DFT results

KNaGe2As2, (11-20) film, about 8 Å thick, with Li for the outermost Na / HSE06 (remark: doubtful: the cells may differ in a second way, such as a distortion that only some of them made, so their differences needn't come from the stated change) / computed minimum direct band gap 1.438 eV
Ca2PbBr6 in C2/m, sheet, 2 layers / HISS+SOC / computed minimum direct band gap 4.165 eV
KAsF6 in R-3m / HSE06 / computed minimum direct band gap 8.089 eV
SnGeS2Se2 in P21/m / HSE06 / computed minimum direct band gap 1.113 eV / orientationally averaged effective hole mass (harmonic average) 0.558 m_e
(11-20)-oriented Li4SrAs2 surface in R-3m, 4.4-Å-thick slab / HISS / computed minimum direct band gap 1.364 eV
(010)-oriented YScTe3 surface in P2_1/m, 6.3-Å-thick slab / r2SCAN / computed minimum direct band gap 0.960 eV
AuAlS2 in C2/c, (001) surface, 14.6 Å film / r2SCAN / computed minimum direct band gap 2.072 eV
(100)-oriented YInSe3 surface in P2_1/m, 20.9-Å-thick slab / HSE12 / computed minimum direct band gap 2.770 eV